Relaxed structures from a DFT study of these cases:
- a 2-atom Sb cluster on θ-TaN(0001), with a full layer of NH in the places of the next N
- a single Sb adatom on θ-TaN(0001), with a full layer of NH in the places of the next N
- a 3-atom Sb cluster on θ-TaN(0001), with a full layer of NH in the places of the next N
- a 4-atom Sb cluster on θ-TaN(0001), with a full layer of NH in the places of the next N

They can include metastable forms and reference structures, such as a clean host or a free molecule. Learned potentials proposed many of the starting structures, and made any amorphous part.

A slab (H12N48Sb2Ta48), relaxed in PBEsol with the first 36 atoms held:
110
Lattice="10.1499 0 0 -5.0749 8.79 0 0 0 29.4" pbc="T T F"
Ta 0 0 2
Ta 5.075 0 2
Ta 2.537 1.465 2
Ta 7.612 1.465 2
Ta 0 2.93 2
Ta 5.075 2.93 2
Ta -2.538 4.395 2
Ta 2.537 4.395 2
Ta 0 5.86 2
Ta 5.075 5.86 2
Ta -2.538 7.325 2
Ta 2.537 7.325 2
N 3.383 0 3.44
N 8.458 0 3.44
N 0.846 1.465 3.44
N 5.921 1.465 3.44
N -1.692 2.93 3.44
N 3.383 2.93 3.44
N 0.846 4.395 3.44
N 5.921 4.395 3.44
N -1.692 5.86 3.44
N 3.383 5.86 3.44
N -4.229 7.325 3.44
N 0.846 7.325 3.44
Ta 0 0 4.88
Ta 5.075 0 4.88
Ta 2.537 1.465 4.88
Ta 7.612 1.465 4.88
Ta 0 2.93 4.88
Ta 5.075 2.93 4.88
Ta -2.538 4.395 4.88
Ta 2.537 4.395 4.88
Ta 0 5.86 4.88
Ta 5.075 5.86 4.88
Ta -2.538 7.325 4.88
Ta 2.537 7.325 4.88
N 3.383 0 6.308
N 8.458 -0.001 6.308
N 0.845 1.465 6.308
N 5.921 1.464 6.307
N -1.692 2.93 6.308
N 3.382 2.93 6.307
N 0.845 4.395 6.308
N 5.921 4.396 6.308
N -1.692 5.861 6.309
N 3.383 5.86 6.308
N -4.229 7.326 6.309
N 0.846 7.324 6.308
Ta 0 0 7.759
Ta 5.075 -0.001 7.757
Ta 2.536 1.465 7.757
Ta 7.613 1.464 7.758
Ta -0.001 2.93 7.759
Ta 5.075 2.93 7.755
Ta -2.537 4.396 7.758
Ta 2.537 4.395 7.758
Ta -0.001 5.86 7.759
Ta 5.075 5.861 7.758
Ta -2.538 7.325 7.759
Ta 2.537 7.325 7.759
N 3.384 0.002 9.156
N 8.457 0 9.158
N 0.846 1.465 9.158
N 5.92 1.465 9.154
N 3.383 2.93 9.154
N 8.456 2.929 9.157
N 0.846 4.395 9.158
N 5.92 4.394 9.152
N -1.692 5.861 9.158
N 3.384 5.858 9.157
N -4.229 7.325 9.158
N 0.845 7.325 9.157
Ta 0 -0.001 10.615
Ta 5.076 0 10.611
Ta 2.537 1.466 10.611
Ta 7.612 1.465 10.613
Ta -0.002 2.929 10.614
Ta 5.076 2.932 10.604
Ta 2.537 4.395 10.613
Ta 7.611 4.395 10.615
Ta -0.001 5.86 10.615
Ta 5.075 5.859 10.615
Ta -2.537 7.326 10.617
Ta 2.537 7.323 10.614
N 3.384 0.001 11.84
N 0.844 1.467 11.843
N 5.92 1.467 11.833
N -1.691 2.933 11.843
N 3.385 2.931 11.833
N 0.844 4.395 11.843
N 5.923 4.4 11.839
N -1.691 5.861 11.844
N 3.385 5.862 11.843
N -4.229 7.326 11.844
N 0.848 7.324 11.843
N 3.383 8.788 11.843
H 3.401 0.03 12.867
H 8.447 0.009 12.863
H 0.864 1.469 12.863
H 5.888 1.507 12.858
H 3.435 2.924 12.857
H 8.441 2.936 12.864
H 0.859 4.389 12.863
H 5.904 4.367 12.874
H 3.397 5.847 12.864
H -1.7 5.855 12.865
H 0.84 7.343 12.863
H 5.921 7.316 12.865
Sb 4.194 1.407 15.242
Sb 5.441 3.582 15.38

A slab (H12N48Sb2Ta48), relaxed in PBEsol with the first 36 atoms held:
110
Lattice="10.1499 0 0 -5.0749 8.79 0 0 0 29.4" pbc="T T F"
Ta 0 0 2
Ta 5.075 0 2
Ta 2.537 1.465 2
Ta 7.612 1.465 2
Ta 0 2.93 2
Ta 5.075 2.93 2
Ta -2.538 4.395 2
Ta 2.537 4.395 2
Ta 0 5.86 2
Ta 5.075 5.86 2
Ta -2.538 7.325 2
Ta 2.537 7.325 2
N 3.383 0 3.44
N 8.458 0 3.44
N 0.846 1.465 3.44
N 5.921 1.465 3.44
N -1.692 2.93 3.44
N 3.383 2.93 3.44
N 0.846 4.395 3.44
N 5.921 4.395 3.44
N -1.692 5.86 3.44
N 3.383 5.86 3.44
N -4.229 7.325 3.44
N 0.846 7.325 3.44
Ta 0 0 4.88
Ta 5.075 0 4.88
Ta 2.537 1.465 4.88
Ta 7.612 1.465 4.88
Ta 0 2.93 4.88
Ta 5.075 2.93 4.88
Ta -2.538 4.395 4.88
Ta 2.537 4.395 4.88
Ta 0 5.86 4.88
Ta 5.075 5.86 4.88
Ta -2.538 7.325 4.88
Ta 2.537 7.325 4.88
N 3.382 0 6.307
N 8.458 0 6.308
N 0.845 1.465 6.308
N 5.921 1.466 6.308
N -1.692 2.931 6.309
N 3.383 2.93 6.308
N 0.846 4.394 6.308
N 5.921 4.396 6.309
N -1.692 5.86 6.308
N 3.384 5.859 6.308
N 0.846 7.324 6.307
N 5.92 7.325 6.308
Ta -0.001 0 7.759
Ta 5.075 0 7.755
Ta 2.536 1.465 7.758
Ta 7.613 1.466 7.758
Ta 0 2.93 7.759
Ta 5.075 2.931 7.758
Ta -2.538 4.395 7.759
Ta 2.538 4.395 7.759
Ta 0 5.859 7.757
Ta 5.075 5.86 7.759
Ta -2.539 7.325 7.757
Ta 2.538 7.324 7.758
N 3.383 0 9.154
N 8.456 -0.001 9.157
N 0.846 1.464 9.158
N 5.92 1.464 9.152
N -1.692 2.931 9.158
N 3.384 2.928 9.157
N 0.845 4.395 9.157
N 5.921 4.395 9.158
N -1.691 5.862 9.155
N 3.382 5.86 9.158
N -4.229 7.325 9.157
N 0.846 7.325 9.154
Ta 5.076 0.002 10.604
Ta 2.537 1.465 10.613
Ta 7.61 1.465 10.615
Ta -0.001 2.93 10.615
Ta 5.075 2.928 10.615
Ta -2.537 4.396 10.617
Ta 2.537 4.393 10.614
Ta 0 5.86 10.611
Ta 5.075 5.859 10.615
Ta -2.538 7.326 10.611
Ta 2.537 7.325 10.613
Ta 5.073 8.789 10.615
N 3.385 0 11.833
N 8.458 0.003 11.843
N 0.844 1.464 11.843
N 5.923 1.469 11.839
N -1.691 2.93 11.844
N 3.385 2.932 11.843
N 0.847 4.395 11.843
N 5.92 4.396 11.844
N -1.691 5.861 11.841
N 3.383 5.859 11.843
N -4.23 7.327 11.843
N 0.845 7.327 11.832
H 8.441 0.005 12.864
H 5.904 1.433 12.873
H 0.859 1.459 12.864
H 3.396 2.918 12.864
H 8.449 2.925 12.865
H 0.84 4.413 12.863
H 5.919 4.384 12.865
H -1.675 5.891 12.867
H 3.371 5.868 12.863
H -4.212 7.329 12.864
H 0.814 7.365 12.857
H -1.641 8.782 12.857
Sb -0.89 7.27 15.259
Sb 5.478 0.626 15.402

A slab (H12N48Sb2Ta48, net moment 0.9 μB), relaxed in r2SCAN+rVV10 with the first 36 atoms held:
110
Lattice="10.1499 0 0 -5.0749 8.79 0 0 0 29.4" pbc="T T F"
Ta 0 0 2
Ta 5.075 0 2
Ta 2.537 1.465 2
Ta 7.612 1.465 2
Ta 0 2.93 2
Ta 5.075 2.93 2
Ta -2.538 4.395 2
Ta 2.537 4.395 2
Ta 0 5.86 2
Ta 5.075 5.86 2
Ta -2.538 7.325 2
Ta 2.537 7.325 2
N 3.383 0 3.44
N 8.458 0 3.44
N 0.846 1.465 3.44
N 5.921 1.465 3.44
N -1.692 2.93 3.44
N 3.383 2.93 3.44
N 0.846 4.395 3.44
N 5.921 4.395 3.44
N -1.692 5.86 3.44
N 3.383 5.86 3.44
N -4.229 7.325 3.44
N 0.846 7.325 3.44
Ta 0 0 4.88
Ta 5.075 0 4.88
Ta 2.537 1.465 4.88
Ta 7.612 1.465 4.88
Ta 0 2.93 4.88
Ta 5.075 2.93 4.88
Ta -2.538 4.395 4.88
Ta 2.537 4.395 4.88
Ta 0 5.86 4.88
Ta 5.075 5.86 4.88
Ta -2.538 7.325 4.88
Ta 2.537 7.325 4.88
N 3.383 0 6.314
N 8.458 0 6.316
N 0.845 1.465 6.314
N 5.921 1.465 6.314
N -1.692 2.93 6.314
N 3.383 2.93 6.315
N 0.845 4.395 6.314
N 5.921 4.395 6.314
N -1.692 5.86 6.316
N 3.383 5.86 6.314
N -4.229 7.325 6.315
N 0.846 7.324 6.314
Ta 0 0 7.77
Ta 5.075 -0.001 7.77
Ta 2.537 1.465 7.769
Ta 7.612 1.465 7.769
Ta 0 2.93 7.771
Ta 5.075 2.93 7.767
Ta -2.538 4.395 7.769
Ta 2.537 4.395 7.769
Ta 0 5.86 7.77
Ta 5.075 5.861 7.77
Ta -2.538 7.326 7.77
Ta 2.537 7.325 7.77
N 3.39 0.002 9.173
N 8.458 0 9.173
N 0.843 1.47 9.175
N 5.917 1.459 9.172
N -1.687 2.929 9.173
N 3.384 2.93 9.169
N 0.843 4.389 9.175
N 5.917 4.4 9.17
N -1.692 5.86 9.173
N 3.389 5.859 9.174
N 0.842 7.33 9.174
N 5.918 7.321 9.174
Ta 5.075 0 10.641
Ta 10.135 -0.001 10.64
Ta 2.545 1.48 10.636
Ta 7.621 1.452 10.636
Ta -0.001 2.929 10.643
Ta 5.06 2.932 10.63
Ta -2.53 4.408 10.639
Ta 2.544 4.383 10.636
Ta -0.017 5.86 10.639
Ta 5.075 5.859 10.643
Ta -2.53 7.311 10.638
Ta 2.545 7.338 10.638
N 0.852 1.454 11.868
N 5.929 1.479 11.855
N 3.384 2.933 11.856
N 8.445 2.932 11.868
N 0.852 4.406 11.867
N 5.931 4.386 11.859
N -1.691 5.861 11.868
N 3.372 5.861 11.867
N -4.221 7.338 11.869
N 0.855 7.311 11.866
N -1.706 8.789 11.862
N 3.383 8.788 11.868
H 3.347 -0.001 12.877
H 8.448 0.008 12.879
H 0.876 1.437 12.88
H 5.929 1.521 12.868
H 3.417 2.94 12.868
H 8.413 2.933 12.88
H 0.876 4.417 12.88
H 5.934 4.353 12.88
H -1.701 5.857 12.88
H 3.358 5.852 12.879
H -4.208 7.349 12.882
H 0.861 7.304 12.879
Sb 4.12 1.422 15.336
Sb 5.357 3.597 15.441

A slab (H12N48Sb2Ta48), relaxed in RPBE with the first 36 atoms held:
110
Lattice="10.1499 0 0 -5.0749 8.79 0 0 0 29.4" pbc="T T F"
Ta 0 0 2
Ta 5.075 0 2
Ta 2.537 1.465 2
Ta 7.612 1.465 2
Ta 0 2.93 2
Ta 5.075 2.93 2
Ta -2.538 4.395 2
Ta 2.537 4.395 2
Ta 0 5.86 2
Ta 5.075 5.86 2
Ta -2.538 7.325 2
Ta 2.537 7.325 2
N 3.383 0 3.44
N 8.458 0 3.44
N 0.846 1.465 3.44
N 5.921 1.465 3.44
N -1.692 2.93 3.44
N 3.383 2.93 3.44
N 0.846 4.395 3.44
N 5.921 4.395 3.44
N -1.692 5.86 3.44
N 3.383 5.86 3.44
N -4.229 7.325 3.44
N 0.846 7.325 3.44
Ta 0 0 4.88
Ta 5.075 0 4.88
Ta 2.537 1.465 4.88
Ta 7.612 1.465 4.88
Ta 0 2.93 4.88
Ta 5.075 2.93 4.88
Ta -2.538 4.395 4.88
Ta 2.537 4.395 4.88
Ta 0 5.86 4.88
Ta 5.075 5.86 4.88
Ta -2.538 7.325 4.88
Ta 2.537 7.325 4.88
N 3.383 0 6.335
N 8.458 0 6.335
N 0.845 1.465 6.335
N 5.921 1.465 6.335
N -1.692 2.93 6.335
N 3.383 2.93 6.335
N 0.845 4.395 6.335
N 5.921 4.395 6.335
N -1.692 5.86 6.335
N 3.383 5.86 6.335
N -4.229 7.325 6.335
N 0.846 7.325 6.335
Ta 0 0 7.814
Ta 5.075 0 7.814
Ta 2.537 1.465 7.814
Ta 7.613 1.465 7.814
Ta 0 2.93 7.815
Ta 5.075 2.93 7.814
Ta -2.537 4.395 7.814
Ta 2.537 4.395 7.814
Ta 0 5.86 7.814
Ta 5.075 5.86 7.814
Ta -2.538 7.325 7.814
Ta 2.538 7.325 7.814
N 3.384 0.002 9.24
N 8.457 0.001 9.241
N 0.846 1.465 9.241
N 5.92 1.466 9.241
N 3.384 2.93 9.241
N 8.457 2.93 9.241
N 0.847 4.395 9.241
N 5.92 4.394 9.24
N -1.692 5.86 9.24
N 3.384 5.859 9.24
N -4.229 7.325 9.24
N 0.845 7.325 9.241
Ta 0 0 10.726
Ta 5.076 -0.001 10.724
Ta 2.537 1.465 10.724
Ta 7.612 1.465 10.726
Ta -0.001 2.929 10.726
Ta 5.075 2.931 10.723
Ta -2.538 4.396 10.726
Ta 2.538 4.395 10.726
Ta 0 5.86 10.726
Ta 5.075 5.86 10.726
Ta -2.537 7.326 10.726
Ta 2.537 7.324 10.726
N 3.384 0.001 11.98
N 0.845 1.466 11.982
N 5.92 1.464 11.979
N -1.692 2.932 11.983
N 3.384 2.929 11.979
N 0.845 4.394 11.982
N 5.921 4.397 11.98
N -1.69 5.861 11.983
N 3.385 5.861 11.982
N -4.229 7.327 11.983
N 0.847 7.325 11.982
N 3.383 8.789 11.982
H 3.387 0.007 12.998
H 8.455 0.002 13
H 0.849 1.466 13
H 5.909 1.471 12.996
H 3.395 2.924 12.996
H 8.453 2.933 13
H 0.851 4.393 13
H 5.918 4.392 12.999
H -1.69 5.862 13.001
H 3.388 5.857 13
H -4.228 7.329 13.001
H 0.846 7.327 13
Sb 3.969 1.389 16.555
Sb 5.214 3.586 16.587

A slab (H12N48Sb3Ta48, net moment 0.4 μB), relaxed in PBEsol with the first 36 atoms held:
111
Lattice="10.1499 0 0 -5.0749 8.79 0 0 0 29.4" pbc="T T F"
Ta 0 0 2
Ta 5.075 0 2
Ta 2.537 1.465 2
Ta 7.612 1.465 2
Ta 0 2.93 2
Ta 5.075 2.93 2
Ta -2.538 4.395 2
Ta 2.537 4.395 2
Ta 0 5.86 2
Ta 5.075 5.86 2
Ta -2.538 7.325 2
Ta 2.537 7.325 2
N 3.383 0 3.44
N 8.458 0 3.44
N 0.846 1.465 3.44
N 5.921 1.465 3.44
N -1.692 2.93 3.44
N 3.383 2.93 3.44
N 0.846 4.395 3.44
N 5.921 4.395 3.44
N -1.692 5.86 3.44
N 3.383 5.86 3.44
N -4.229 7.325 3.44
N 0.846 7.325 3.44
Ta 0 0 4.88
Ta 5.075 0 4.88
Ta 2.537 1.465 4.88
Ta 7.612 1.465 4.88
Ta 0 2.93 4.88
Ta 5.075 2.93 4.88
Ta -2.538 4.395 4.88
Ta 2.537 4.395 4.88
Ta 0 5.86 4.88
Ta 5.075 5.86 4.88
Ta -2.538 7.325 4.88
Ta 2.537 7.325 4.88
N 3.384 0.001 6.308
N 8.456 0 6.308
N 0.846 1.467 6.308
N 5.921 1.465 6.309
N -1.692 2.929 6.309
N 3.384 2.931 6.309
N 0.846 4.395 6.309
N 5.921 4.394 6.308
N -1.691 5.859 6.308
N 3.382 5.86 6.308
N -4.229 7.325 6.306
N 0.845 7.325 6.309
Ta -0.001 0.001 7.755
Ta 5.075 0 7.76
Ta 2.538 1.466 7.757
Ta 7.612 1.465 7.76
Ta 0 2.931 7.76
Ta 5.075 2.929 7.76
Ta -2.537 4.394 7.757
Ta 2.537 4.395 7.76
Ta 0 5.86 7.76
Ta 5.074 5.859 7.755
Ta -2.537 7.325 7.755
Ta 2.536 7.325 7.757
N 8.46 0.001 9.154
N 0.844 1.464 9.154
N 5.92 1.465 9.162
N -1.69 2.927 9.158
N 3.385 2.933 9.158
N 0.846 4.395 9.162
N 5.919 4.396 9.154
N -1.692 5.862 9.154
N 3.385 5.859 9.154
N -4.229 7.325 9.151
N 0.842 7.325 9.158
N -1.692 8.788 9.154
Ta -0.003 0.004 10.603
Ta 2.535 1.461 10.609
Ta 7.615 1.467 10.622
Ta -0.004 2.929 10.622
Ta 5.071 2.931 10.622
Ta -2.54 4.399 10.609
Ta 2.54 4.393 10.622
Ta 0 5.864 10.622
Ta 5.072 5.856 10.603
Ta -2.533 7.325 10.603
Ta 2.542 7.325 10.609
Ta 0 8.786 10.622
N 3.378 0.012 11.838
N 0.858 1.467 11.838
N 5.92 1.465 11.849
N -1.695 2.935 11.845
N 3.38 2.925 11.845
N 0.846 4.395 11.849
N 5.933 4.393 11.838
N -1.697 5.848 11.838
N 3.375 5.87 11.838
N -4.229 7.325 11.812
N 0.851 7.325 11.845
N 3.375 8.78 11.838
H -4.23 7.325 12.837
H 3.314 0.004 12.866
H 0.883 1.408 12.865
H 5.921 1.465 12.87
H -1.701 2.946 12.866
H 3.374 2.914 12.866
H 0.846 4.395 12.869
H 5.959 4.453 12.866
H -1.76 5.856 12.865
H 3.414 5.92 12.865
H 0.864 7.325 12.866
H 3.415 8.728 12.866
Sb 6.687 5.924 15.218
Sb 4.331 7.358 15.22
Sb -3.399 8.681 15.217

A slab (H12N48Sb3Ta48, net moment 0.5 μB), relaxed in PBEsol with the first 36 atoms held:
111
Lattice="10.1499 0 0 -5.0749 8.79 0 0 0 29.4" pbc="T T F"
Ta 0 0 2
Ta 5.075 0 2
Ta 2.537 1.465 2
Ta 7.612 1.465 2
Ta 0 2.93 2
Ta 5.075 2.93 2
Ta -2.538 4.395 2
Ta 2.537 4.395 2
Ta 0 5.86 2
Ta 5.075 5.86 2
Ta -2.538 7.325 2
Ta 2.537 7.325 2
N 3.383 0 3.44
N 8.458 0 3.44
N 0.846 1.465 3.44
N 5.921 1.465 3.44
N -1.692 2.93 3.44
N 3.383 2.93 3.44
N 0.846 4.395 3.44
N 5.921 4.395 3.44
N -1.692 5.86 3.44
N 3.383 5.86 3.44
N -4.229 7.325 3.44
N 0.846 7.325 3.44
Ta 0 0 4.88
Ta 5.075 0 4.88
Ta 2.537 1.465 4.88
Ta 7.612 1.465 4.88
Ta 0 2.93 4.88
Ta 5.075 2.93 4.88
Ta -2.538 4.395 4.88
Ta 2.537 4.395 4.88
Ta 0 5.86 4.88
Ta 5.075 5.86 4.88
Ta -2.538 7.325 4.88
Ta 2.537 7.325 4.88
N 3.383 -0.001 6.309
N 8.459 0.001 6.309
N 0.846 1.464 6.308
N 5.921 1.465 6.309
N 3.384 2.929 6.308
N 8.456 2.929 6.308
N 0.846 4.395 6.306
N 5.92 4.395 6.309
N -1.693 5.86 6.308
N 3.384 5.861 6.308
N -4.229 7.325 6.309
N 0.846 7.327 6.308
Ta 0 -0.001 7.759
Ta 5.074 0.001 7.759
Ta 2.538 1.464 7.758
Ta 7.612 1.464 7.759
Ta -0.001 2.929 7.755
Ta 5.075 2.93 7.759
Ta 2.538 4.395 7.755
Ta 7.611 4.395 7.758
Ta -0.001 5.861 7.755
Ta 5.075 5.86 7.759
Ta -2.538 7.325 7.76
Ta 2.538 7.326 7.757
N 8.46 0.002 9.158
N 0.844 1.467 9.154
N 5.921 1.465 9.161
N -1.69 2.929 9.155
N 3.383 2.932 9.155
N 0.846 4.395 9.151
N 5.918 4.395 9.158
N -1.69 5.86 9.154
N 3.383 5.858 9.153
N -4.229 7.325 9.161
N 0.844 7.324 9.155
N -1.691 8.787 9.158
Ta 5.071 -0.001 10.62
Ta 10.147 0.001 10.622
Ta 2.537 1.469 10.611
Ta 7.615 1.462 10.62
Ta -0.001 2.927 10.603
Ta 5.076 2.933 10.62
Ta -2.534 4.394 10.611
Ta 2.541 4.396 10.603
Ta -0.003 5.863 10.603
Ta 5.075 5.857 10.622
Ta -2.535 7.327 10.622
Ta 2.534 7.323 10.61
N 3.381 0.003 11.845
N 0.856 1.463 11.837
N 5.921 1.465 11.847
N -1.696 2.937 11.839
N 3.378 2.924 11.838
N 0.845 4.396 11.812
N 5.923 4.395 11.845
N -1.702 5.852 11.837
N 3.38 5.872 11.836
N -4.23 7.325 11.848
N 0.855 7.326 11.837
N 3.382 8.787 11.845
H 0.849 4.392 12.838
H 3.37 0.012 12.865
H 0.873 1.527 12.866
H 5.921 1.465 12.868
H 3.323 2.941 12.862
H -1.655 2.977 12.862
H 5.935 4.4 12.866
H -1.656 5.804 12.868
H 3.319 5.862 12.867
H -4.23 7.325 12.869
H 0.87 7.267 12.862
H 3.377 8.768 12.866
Sb 1.275 2.952 15.304
Sb -0.716 4.865 15.263
Sb 1.929 5.634 15.253

A slab (H12N48Sb3Ta48, net moment 0.9 μB), relaxed in PBEsol with the first 36 atoms held:
111
Lattice="10.1499 0 0 -5.0749 8.79 0 0 0 29.4" pbc="T T F"
Ta 0 0 2
Ta 5.075 0 2
Ta 2.537 1.465 2
Ta 7.612 1.465 2
Ta 0 2.93 2
Ta 5.075 2.93 2
Ta -2.538 4.395 2
Ta 2.537 4.395 2
Ta 0 5.86 2
Ta 5.075 5.86 2
Ta -2.538 7.325 2
Ta 2.537 7.325 2
N 3.383 0 3.44
N 8.458 0 3.44
N 0.846 1.465 3.44
N 5.921 1.465 3.44
N -1.692 2.93 3.44
N 3.383 2.93 3.44
N 0.846 4.395 3.44
N 5.921 4.395 3.44
N -1.692 5.86 3.44
N 3.383 5.86 3.44
N -4.229 7.325 3.44
N 0.846 7.325 3.44
Ta 0 0 4.88
Ta 5.075 0 4.88
Ta 2.537 1.465 4.88
Ta 7.612 1.465 4.88
Ta 0 2.93 4.88
Ta 5.075 2.93 4.88
Ta -2.538 4.395 4.88
Ta 2.537 4.395 4.88
Ta 0 5.86 4.88
Ta 5.075 5.86 4.88
Ta -2.538 7.325 4.88
Ta 2.537 7.325 4.88
N 3.383 0 6.308
N 8.458 0 6.308
N 0.846 1.465 6.308
N 5.921 1.465 6.308
N -1.692 2.93 6.308
N 3.383 2.93 6.308
N 0.845 4.395 6.308
N 5.921 4.395 6.308
N -1.692 5.86 6.308
N 3.383 5.86 6.307
N -4.229 7.326 6.308
N 0.845 7.325 6.308
Ta 0 0 7.758
Ta 5.075 0 7.758
Ta 2.537 1.464 7.758
Ta 7.612 1.465 7.758
Ta 0 2.93 7.758
Ta 5.075 2.929 7.758
Ta -2.538 4.395 7.758
Ta 2.537 4.395 7.757
Ta -0.001 5.86 7.758
Ta 5.075 5.86 7.757
Ta -2.538 7.325 7.758
Ta 2.537 7.325 7.757
N 3.383 -0.001 9.158
N 8.458 0.001 9.156
N 0.846 1.467 9.156
N 5.921 1.465 9.157
N -1.691 2.93 9.158
N 3.383 2.931 9.155
N 0.847 4.395 9.156
N 5.92 4.396 9.155
N -1.693 5.861 9.156
N 3.384 5.859 9.154
N 0.845 7.325 9.156
N 5.92 7.324 9.156
Ta 5.075 0 10.615
Ta 10.149 0 10.611
Ta 2.537 1.464 10.613
Ta 7.612 1.465 10.615
Ta 0.001 2.929 10.616
Ta 5.074 2.931 10.612
Ta -2.537 4.395 10.613
Ta 2.538 4.394 10.612
Ta 0 5.861 10.612
Ta 5.075 5.859 10.612
Ta -2.538 7.324 10.616
Ta 2.537 7.326 10.608
N 3.383 0 11.843
N 0.847 1.462 11.842
N 5.921 1.466 11.843
N -1.692 2.93 11.843
N 3.386 2.925 11.838
N 0.841 4.398 11.84
N 5.925 4.391 11.838
N -1.689 5.858 11.842
N 3.379 5.868 11.83
N -4.229 7.33 11.84
N 0.847 7.323 11.841
N 3.385 8.788 11.841
H 3.379 0.005 12.864
H 0.854 1.465 12.863
H 5.915 1.48 12.863
H -1.692 2.938 12.864
H 3.391 2.941 12.866
H 0.868 4.417 12.865
H 5.91 4.396 12.866
H -1.694 5.853 12.863
H 3.388 5.858 12.859
H 0.864 7.306 12.862
H 5.891 7.319 12.865
H 3.394 8.766 12.862
Sb 5.059 5.757 15.15
Sb 2.644 4.344 15.158
Sb 3.702 5.306 17.481

A slab (H12N48Sb3Ta48, net moment 0.3 μB), relaxed in PBEsol with the first 36 atoms held:
111
Lattice="10.1499 0 0 -5.0749 8.79 0 0 0 29.4" pbc="T T F"
Ta 0 0 2
Ta 5.075 0 2
Ta 2.537 1.465 2
Ta 7.612 1.465 2
Ta 0 2.93 2
Ta 5.075 2.93 2
Ta -2.538 4.395 2
Ta 2.537 4.395 2
Ta 0 5.86 2
Ta 5.075 5.86 2
Ta -2.538 7.325 2
Ta 2.537 7.325 2
N 3.383 0 3.44
N 8.458 0 3.44
N 0.846 1.465 3.44
N 5.921 1.465 3.44
N -1.692 2.93 3.44
N 3.383 2.93 3.44
N 0.846 4.395 3.44
N 5.921 4.395 3.44
N -1.692 5.86 3.44
N 3.383 5.86 3.44
N -4.229 7.325 3.44
N 0.846 7.325 3.44
Ta 0 0 4.88
Ta 5.075 0 4.88
Ta 2.537 1.465 4.88
Ta 7.612 1.465 4.88
Ta 0 2.93 4.88
Ta 5.075 2.93 4.88
Ta -2.538 4.395 4.88
Ta 2.537 4.395 4.88
Ta 0 5.86 4.88
Ta 5.075 5.86 4.88
Ta -2.538 7.325 4.88
Ta 2.537 7.325 4.88
N 3.384 0.001 6.307
N 8.457 0 6.309
N 0.845 1.466 6.308
N 5.921 1.466 6.309
N -1.692 2.929 6.309
N 3.383 2.931 6.309
N 0.846 4.394 6.309
N 5.92 4.395 6.309
N -1.691 5.859 6.307
N 3.382 5.86 6.309
N 0.846 7.325 6.308
N 5.919 7.325 6.308
Ta -0.001 0 7.757
Ta 5.075 0.001 7.757
Ta 2.538 1.466 7.757
Ta 7.612 1.465 7.759
Ta 0 2.93 7.759
Ta 5.075 2.931 7.759
Ta -2.537 4.394 7.757
Ta 2.538 4.395 7.759
Ta 0 5.859 7.757
Ta 5.074 5.86 7.758
Ta -2.538 7.325 7.756
Ta 2.537 7.325 7.759
N 3.383 0 9.154
N 8.458 0 9.159
N 0.847 1.464 9.154
N 5.92 1.464 9.158
N -1.692 2.931 9.159
N 3.382 2.929 9.158
N 0.846 4.395 9.159
N 5.922 4.397 9.154
N -1.692 5.86 9.154
N 3.384 5.86 9.159
N -4.229 7.325 9.154
N 0.844 7.325 9.154
Ta 0.003 0.002 10.611
Ta 2.533 1.463 10.611
Ta 7.612 1.466 10.616
Ta -0.002 2.933 10.621
Ta 5.073 2.927 10.619
Ta 2.538 4.394 10.616
Ta 7.609 4.398 10.613
Ta 0 5.865 10.612
Ta 5.079 5.858 10.614
Ta -2.537 7.325 10.606
Ta 2.541 7.325 10.622
Ta 0 8.786 10.611
N 3.386 0.004 11.829
N 8.459 0.001 11.844
N 0.843 1.469 11.84
N 5.92 1.465 11.843
N -1.692 2.931 11.844
N 3.384 2.929 11.843
N 0.846 4.396 11.843
N 5.918 4.389 11.84
N -1.688 5.857 11.83
N 3.384 5.86 11.844
N 0.851 7.325 11.84
N 5.917 7.327 11.83
H 3.385 0.002 12.863
H 0.869 1.43 12.867
H 5.904 1.448 12.864
H 3.379 2.907 12.864
H -1.695 2.951 12.865
H 0.831 4.411 12.864
H 5.942 4.425 12.867
H -1.69 5.865 12.865
H 3.401 5.868 12.865
H -4.22 7.329 12.864
H 0.803 7.328 12.868
H 3.401 8.784 12.864
Sb -3.318 5.917 15.149
Sb -0.946 7.315 15.143
Sb -3.348 8.668 15.141
